DFT results

Q: What does LAK on r2SCAN geometries give for CdTe (F-43m) at a substitutional Cu doping level of 4.5×10²⁰ cm⁻³ (Cd-site dopant fraction x = 3.12%) (periodic array of neutral dopants, at the undoped r2SCAN+rVV10 lattice, no spin-orbit coupling) (remark: not checked against measurements)?
A: The copper character of the conduction band edge is 1.0 % and the CBM spin splitting (minority − majority) is 0.000 eV.